{"compound": "ZnO:H (P63mc, [H] = 2.6×10²¹ cm⁻³, 6.25% of O sites)", "system": "non-SOC calculation, ordered array of charge-neutral dopants, undoped r2SCAN cell parameters, dopant point group 3m", "method": "TASK on r2SCAN geometries", "remark": "not checked against measurements; another form is close in energy, and other methods may prefer it", "number of free electrons per dopant": 1}
{"compound": "wurtzite-type GaN with zinc substituted on 8.33% and titanium on 8.33% of the cation sites", "system": "zero stress, one Ga40Zn4Ti4N48 SQS supercell, coherent switching path through the planar layered-hexagonal structure", "method": "LDA", "remark": "not checked against measurements", "switching barrier [meV per formula unit]": 365.6, "energy of the reversed state relative to the start, with the dopants left in place [meV per formula unit]": 1.3, "spontaneous polarization (half the charge switched along c) [μC/cm²]": 134.2}
{"compound": "interstitial N at the coincidence interface of Si-terminated CoSi2(111) with N-terminated wurtzite AlN(000-1)", "system": "one solute atom per 1.10 nm², matched at 9:13 surface cells, rotated by 13.9°, AlN strained by 0.7% and 0.7%", "method": "r2SCAN", "remark": "not checked against measurements; an idealized interface, with no sites tried inside the AlN; the conductor would break within itself first; includes a transfer of charge that parted faces wouldn't have", "free-surface segregation energy from an interstitial site in bulk CoSi2 (negative if bound) (solute on the AlN fracture surface) [eV]": -1.73}
{"compound": "In,Nb co-doped antipolar orthorhombic Pbca Hf0.5Zr0.5O2 with 12.5% In and 12.5% Nb on the cation sites", "system": "zero pressure, one Hf12Zr12In4Nb4O64 SQS", "method": "r2SCAN", "remark": "not checked against measurements", "energy relative to the polar Pca21 phase [meV per formula unit]": -8.8}
{"compound": "SrZrO3 (defect pyrochlore)", "system": "fully relaxed", "method": "PBEsol", "remark": "not checked against measurements; the defect-pyrochlore cell's phonons weren't tested", "energy relative to the perovskite phase [meV per formula unit]": 1475.3}
{"compound": "amorphous indium gallium zinc oxide with an atomic ratio of In:Ga:Zn = 5:1:6", "system": "In atom (bonded to 6 O; 3.75 Å from the defect) at an O vacancy holding two H (charge 0; as two H on metals; the missing O was bonded to 2 In and 1 Ga; nearest metals Ga at 1.8 Å, In at 2.1 Å, Zn at 3.0 Å, In at 3.2 Å and Zn at 3.4 Å)", "method": "r2SCAN", "remark": "such values missed their lab check, which had only other elements; a learned potential made the glass; includes a lasting rearrangement of the glass", "quadrupole coupling C_Q of ¹¹⁵In [MHz]": 253, "field-gradient asymmetry η": 0.35}
{"compound": "fluorite AuAl2(110) under a thin melt-quenched SiO2 layer", "system": "layer of 39 atoms per nm², mean of 2 samples, 153 Å² surface cell", "method": "r2SCAN + Boltzmann transport", "remark": "this method missed its lab check on pure metals; a learned potential made the layer; the bare face reconstructs in this cell", "diffuseness 1 - p of electron scattering (share of drift momentum lost, 0 if specular)": 0.827, "added resistivity times thickness per surface of a thick film (averaged over current directions) [μΩ cm nm]": 14.69, "added resistivity times thickness per surface of a thick film (current along [1-10]) [μΩ cm nm]": 14.87, "added resistivity times thickness per surface of a thick film (current along [001]) [μΩ cm nm]": 14.51}
{"compound": "gaseous Ta(NH2)4", "system": "name: tetraamidotantalum", "method": "ωB97M-V//ωB97X-D3(BJ)", "remark": "the ion is at best metastable", "Ta 5d share of the extra electron's orbital in the relaxed anion [%]": 64, "Ta 6s share of the extra electron's orbital in the relaxed anion [%]": 31, "root-mean-square radius of the extra electron's orbital in the relaxed anion [Å]": 1.9}
{"compound": "SrTiO3/CaZrO3 superlattice (perovskite structure, (110) orientation)", "system": "1 and 1 cation planes in turn, stress-free, space group Ccc2, pseudocubic axes a ≤ b, single domain at 0 K and fixed strain", "method": "LDA", "remark": "the same calculation in r2SCAN+rVV10 missed its lab check; the cell is polar, so this may be a frozen ferroelectric's response; omits the quantum motion that keeps real SrTiO3 non-polar", "lowest principal static permittivity": 22.8, "middle principal static permittivity": 42.5, "highest principal static permittivity": 49.9}
{"compound": "VSi2", "space_group": "P6222", "system": "(10-12) surface, outer planes as cut: Si2/Si/VSi/V at depths of 0.0/0.4/0.8/1.2 Å", "method": "rev-vdW-DF2", "remark": "not checked against measurements", "surface energy (at mid-range chemical potentials) [J/m2]": 2.16, "surface energy (Si-poor limit) [J/m2]": 2.22, "surface energy (Si-rich limit) [J/m2]": 2.11}
{"compound": "(100)-oriented Si0.5Ge0.5 with a 2×1 surface whose dimer atoms each carry one H", "system": "etch step (*Ge)2(*GeH)Si(OH) + H2O(g) + H2O(g) → (*Ge)2Si(OH)2 + *GeH2 + H2O(g) (H2O breaking the Si-Ge dimer bond, with a second H2O as the proton's relay), at the silicon atom that originally has one 1.66 Å Si-O bond and 2.39, 2.39 and 2.46 Å Si-Ge bonds, losing the 2.46 Å bond, 1.22 nm² per cell", "method": "RPBE//r2SCAN+rVV10", "remark": "r2SCAN+rVV10 missed its lab check on barriers; one random arrangement of the alloy", "activation barrier (from the adsorbed state) [eV]": 1.42, "transition-state energy (relative to the separated reactants) [eV]": 1.05, "reverse barrier (from the adsorbed products) [eV]": 1.34}
{"compound": "the gas-phase ion-pair formation e⁻ + NiFCl → NiF⁺ + Cl⁻ + e⁻", "method": "ωB97M-V//ωB97X-D3(BJ)", "remark": "not checked against measurements", "thermochemical threshold energy at 0 K [eV]": 9.77}
{"compound": "a free-standing (001) film of 6 cation layers cut from polar orthorhombic (Pca21) Hf0.5Zr0.5O2", "system": "polar axis c, Hf and Zr in alternate planes, 1×2 cell, with 2 × (OH⁻ added on the positive face and H⁺ added on the negative face), doped with 1 Si for Hf per 53 Å² cell, dopants in the outermost cation layer at the polarization's positive face", "method": "LDA on r2SCAN+rVV10 geometries", "remark": "not checked against measurements", "solution energy (taking up α-cristobalite and giving off monoclinic HfO2) [eV per Si]": -0.138}
{"compound": "Al in place of one Ni atom 2.1 Å below the Al/Ni-terminated NiAl(110) surface", "method": "BEEF-vdW on rescaled rev-vdW-DF2 geometries", "remark": "the same calculation in rev-vdW-DF2 missed its lab check on pure metals", "substitution energy (Al taken from solid Al, Ni returned to ferromagnetic solid Ni) [eV]": 1.27, "segregation energy (from the like site 4.2 Å deep, negative if this site is favored) [eV]": -0.39}
{"compound": "beta-Si3N4", "space_group": "P63/m", "system": "Al on Si's site next to a vacancy of N, charge -1, spin 1/2, on the N site with 3 Si at a mean 1.73 Å, about Cs symmetry, nucleus: N with 3 Si at 1.72 to 1.76 Å, 1.76 Å from the atom with the most spin, mean of 2 alike", "method": "HSE06", "net p spin on the atom (in its PAW sphere) [electrons]": 0.025}
{"compound": "rutile TiO2 with 2 Al for Ti and 1 O vacancy in 8 formula units", "system": "lowest arrangement found, (110) film at +2% biaxial strain, space group Cm, the ideal rutile cell's axes a ≤ b", "method": "PBEsol", "remark": "not checked against measurements", "lattice constant a [Å]": 4.563, "lattice constant b [Å]": 4.563, "lattice constant c [Å]": 3.007, "volume per formula unit [Å³]": 31.30, "largest deviation of a cell angle from 90° [degrees]": 0.5}